First-principles data

| compound | space group | method | remark | E_f [eV/atom] |
|---|---|---|---|---|
| ordered Ga0.6Al0.4N | I-4m2, #119 | AM05 | doubtful: it includes the strain energy of another functional's geometry | -0.83 |
| CsRbAgSb | Ama2, #40 | PET-OMAD-S (machine-learned potential) | - | -0.36 |
| RbGeO6I | P312 | DFT-r2SCAN | - | -1.18 |
| TaV2C3 | P-6m2, #187 | WC | doubtful: it includes the strain energy of another functional's geometry | -0.19 |
| TaTiV2N4 | Pmm2, #25 | MACE-MPA-0 (machine-learned potential) | - | -1.09 |
| Ni2SnIn | P4/mmm, #123 | OFR2 | - | -0.06 |
| Mg2WPt3 | P4/mmm, #123 | WC | doubtful: it includes the strain energy of another functional's geometry | -0.61 |
| Bi2Si2O7 | C2/m, #12 | r2SCAN+D3(BJ)-ATM | - | -2.27 |
| Zn2GeO4 (zinc germanate) | Cmmm, #65 | RPA@r2SCAN | - | -1.72 |
| Zr2S3Te | Pm | optB88-vdW | - | -1.61 |
| TiHfCAs | P-6m2 | PET-OMat-S (machine-learned potential) | - | -0.95 |
| Pt5InSi | P4/mmm, #123 | TM | - | -0.56 |
| TiPdCu2 | Pmmn, #59 | DFT-HSE06 | doubtful: it includes the strain energy of another functional's geometry | -0.33 |
| Pb2CdSnTe4 | R3m | PET-MAD-S 1.6 (machine-learned potential) | - | -0.43 |
| Rb2KNa3F6 | C2, #5 | DFT (LDA) | doubtful: it includes the strain energy of another functional's geometry | -2.80 |
| LaYAgZn | P4mm, #99 | TPSS | doubtful: it includes the strain energy of another functional's geometry | -0.29 |
| NbNi6Si | P-6m2, #187 | SCAN+rVV10 | doubtful: it includes the strain energy of another functional's geometry | -0.28 |
| HfZrTi2S8 | P3m1, #156 | rVV10 | - | -1.55 |
| BeHgS2 | Pmn21 | DFT (LDA) | - | -0.68 |
| Cs2Sn2Br3Cl2I | Amm2, #38 | WC | doubtful: it includes the strain energy of another functional's geometry | -1.35 |
| Ti2WC2 | R3m | r2SCAN+SOC | - | -0.76 |
| ZrWN | P31m | DFT (LDA) | doubtful: it includes the strain energy of another functional's geometry | -1.06 |
| Hf2Nb5VS12 | P1, #1 | r2SCAN-L | doubtful: it includes the strain energy of another functional's geometry | -1.25 |
| TiV2CN2 | I4mm, #107 | DFT (LDA) | - | -1.35 |
| CaCdF4 | I41/amd, #141 | DFT-r2SCAN | - | -3.37 |
| K3RbAu2P2 | Pm, #6 | SevenNet-l3i5 (machine-learned potential) | - | -0.51 |
| SrCd5Se6 | C2/m, #12 | DFT-PBEsol | - | -0.73 |
| stannite copper zinc germanium sulfide | - | DFT (LDA) | - | -0.57 |
| TaTi4C5 | I4/m, #87 | MS-PBEl | doubtful: it includes the strain energy of another functional's geometry | -0.89 |
| Pt4TiGa3Ge4 | P-43m, #215 | DFT-r2SCAN | - | -0.57 |
| Au2HgPbTe4 | I-42m, #121 | DFT-HSE06 | - | -0.13 |
| Sc3SiC | Pm-3m | DFT-PBEsol | - | -0.75 |